Task: estimate the LDA + Landauer transport result for Ru at the fcc Cu Σ13(510)[001] STGB (substitutional solute on the Cu site, 1.02 atoms nm⁻²) (remark: the same calculation in r2SCAN missed its lab check on pure metals' clean boundaries; what a magnetic solute adds depends strongly on the functional; the functionals differ on the solute's moment; may not be converged; its magnetic state is unsure).
Answer: solute-induced increase in specific grain boundary resistance 0.152 fΩ m², areal resistance 0.260 fΩ m², 1 − T̄ (T̄ = mean electron transmission probability) 22.8 % and area-normalized Landauer conductance 0.8746 ×10¹⁵ S/m²

Task: estimate the PBEsol + Landauer transport result for the O-decorated Σ9 (114)[1-10] symmetric tilt grain boundary in bcc W (at interstitial sites, 2.35 atoms nm⁻² of solute) (remark: the same calculation in r2SCAN missed its lab check on pure metals' clean boundaries; the functionals differ widely on the added resistance; may not be converged).
Answer: solute-induced increase in specific grain boundary resistance 0.11 fΩ m², areal resistance 1.34 fΩ m², 1 − T̄ (T̄ = mean electron transmission probability) 56.1 % and area-normalized Landauer conductance 0.4182 ×10¹⁵ S/m²